First-principles data

Task: estimate the GGA-PBEsol result for the band of the skeletal bend at N bonded to two C and Hf (mixed with the skeletal bend at Hf bonded to three N and Si; 3 modes per cell) at the reacting site after the step Si-H* + Hf(NEtMe)4 → Si-Hf(NEtMe)3* + HNEtMe on Si(111), with one H on each top Si atom (1.2 nm² cell) (remark: the product may have lower forms).
Answer: ω_harm (intensity-weighted mean) 403 cm^-1

Task: estimate the r²SCAN+rVV10 result for a loss peak (mostly the bend of OH bonded to Si) in the infrared difference spectrum (after less before, reacting groups only, field normal to the surface, 20 cm-1 line width) of the step O-H* + SiH3(NiPr2) → O-SiH3* + HNiPr2 on amorphous SiO2 with 4.1 OH per nm² (1.5 nm² cell) (remark: such values missed their lab check in r2SCAN+rVV10; one small patch, and a learned potential made the glass; the product may have lower forms).
Answer: vibrational frequency in the harmonic approximation 1067 cm^-1